Simulation summary

ordered Mg<sub>1.25</sub>Cd<sub>0.75</sub>C (P-43m) by LDA (remark: doubtful: it includes the strain energy of another functional's geometry) -> energy of mixing from Mg2C and Cd2C in the Fm-3m structure -51.06 meV/atom